compound	symmetry	theory	result
Y3CuZn2	P4/mmm	PET-OMAD-S (machine-learned potential)	shear modulus (VRH average) 31.11 GPa; VRH Young's modulus 80.20 GPa; single-crystal elastic constant C11 92.85 GPa; single-crystal elastic constant C12 48.26 GPa; single-crystal elastic constant C13 49.52 GPa; single-crystal elastic constant C33 90.01 GPa
Mg2PdPt3Zr2	#44	SevenNet-l3i5 (machine-learned potential)	shear modulus (VRH average) 25.65 GPa; VRH Young's modulus 72.23 GPa; Γ-point frequency of the computational cell's topmost phonon branch 299.0 1/cm; energy of mixing ΔE_mix (reference states: MgZrPd2 and MgZrPt2, both in space group P63/mmc) -8.502 meV per atom; VRH Poisson's ratio 0.408; polycrystalline longitudinal elastic wave velocity v_l 3.974 km s⁻¹